Within r²SCAN, CdCu$_2$GeSe$_3$Te (Cm) (+1% uniaxial strain along [010], other dimensions held) is found to have an avg. NN distance r$_{NN}$ of 2.472 angstrom, a minimum distance from Se to its nearest neighbors of 2.418 angstrom and a longest center-to-vertex distance in the Se coordination polyhedron of 2.698 angstrom.
Within r²SCAN, Sr2AgMg (P4/mmm) (on the lattice of Sr2AgZn) is found to have an avg. NN distance r$_{NN}$ of 3.336 angstrom and an average of the 8 shortest interatomic distances from the Mg site of 3.456 angstrom.
CNRb (Cc) (on the lattice of KCN) was studied in PBEsol, where its avg. NN distance r$_{NN}$ equals 1.741 angstrom and its average of the 6 shortest interatomic distances from the Rb site equals 2.964 angstrom.
Within r²SCAN, the Pd-Ag compound PdAg$_7$ (Fm-3m) (on the lattice of PdZn7) is found to have an avg. NN distance r$_{NN}$ of 2.699 angstrom and an average of the 12 shortest interatomic distances from the Ag site of 2.699 angstrom.
Ag2InGaF6 (C2/m) (on the lattice of Ag2AuGaF6) was studied in r²SCAN (remark: doubtful: two programs disagree under PBEsol), where its avg. NN distance r$_{NN}$ equals 2.005 angstrom and its average of the 2 shortest interatomic distances from the In site equals 2.303 angstrom.
Within PBEsol, LaBiO2Te (I4mm) (on the lattice of LaYO2Te) is found to have an avg. NN distance r$_{NN}$ of 2.542 angstrom and an average of the 4 shortest interatomic distances from the Bi site of 2.312 angstrom.
Within r²SCAN, As$_3$BGa$_2$ (I-4m2) (+3% biaxial strain in the (001) plane, other dimensions held) is found to have an avg. NN distance r$_{NN}$ of 2.348 angstrom, a minimum distance from B to its nearest neighbors of 2.253 angstrom and a longest center-to-vertex distance in the B coordination polyhedron of 2.253 angstrom.
SrSnS$_2$ (strontium tin sulfide) (Cm) (on the lattice of SrSnSe2) was studied in HSE06, where its avg. NN distance r$_{NN}$ equals 2.723 angstrom and its average of the 6 shortest interatomic distances from the S site equals 3.122 angstrom.